CoPt2Ni2 (space group I4mm), Au substituting for Pt (next to 4 Co, 4 Ni and 4 Pt), 1 in 10 | r²SCAN | near-Fermi-level density of states (DOS, window half-width ≈ 0.4 eV): 0.975 states/eV per atom | spin polarization near the Fermi level: -64.84 % | net spin magnetization integrated over the cell: 21.52 μB | largest single-site spin moment (m_max): 2.142 μB
AgAuCu₂ (space group Pmmm, no. 47), neutral vacant copper site, 32 atoms/cell | HSE06 | near-Fermi-level density of states (DOS, window half-width ≈ 0.4 eV): 0.214 states/eV per atom
Ti6PtTe2 (space group P-62m), neutral Te vacancy, 27-atom cell | HSE06 | near-Fermi-level density of states (DOS, window half-width ≈ 0.4 eV): 0.686 states/eV per atom
Fe₇Hf₂ (space group C2/m, no. 12), neutral oxygen at an interstitial site, 36 atoms/cell | vdW-DF-cx | near-Fermi-level density of states (DOS, window half-width ≈ 0.4 eV): 0.945 states/eV per atom | spin polarization near the Fermi level: -23.16 % | net spin magnetization integrated over the cell: 55.81 μB | largest single-site spin moment (m_max): 2.300 μB
Ta5W3 (space group P4/mmm), neutral Ta vacancy (site 1 of 3), 32-atom cell | r²SCAN+rVV10 | near-Fermi-level density of states (DOS, window half-width ≈ 0.4 eV): 0.922 states/eV per atom
As₄BaCo₆ (space group I4/mmm, no. 139), substitutional antimony on the arsenic site (4-fold site), 1 out of 16 | GGA-PBEsol (remark: doubtful: it relaxed to a cell whose proportions differ from the given one's by over 8%) | near-Fermi-level density of states (DOS, window half-width ≈ 0.4 eV): 0.707 states/eV per atom
BiGa₅Sr₅ (space group P-6m2, no. 187), neutral vacant strontium site (14-fold site), 33 atoms/cell | HSE06 | near-Fermi-level density of states (DOS, window half-width ≈ 0.4 eV): 0.220 states/eV per atom
Hf₃MgPd₄ (space group P4/mmm, no. 123), neutral vacant hafnium site (site 1 of 3), 32 atoms/cell | r²SCAN | near-Fermi-level density of states (DOS, window half-width ≈ 0.4 eV): 0.623 states/eV per atom